1. Ge2STe in P21/m, (100) surface, 11.5 Å film: HSE06 (remark: doubtful: the cells may differ in a second way, such as a distortion that only some of them made, so their differences needn't come from the stated change) surface energy per unit area -0.02 J/m2
2. (10-10)-oriented Mo4Nb5 surface in P-3m1, 7.8 Å thin film: r²SCAN surface energy per unit area 2.95 J/m2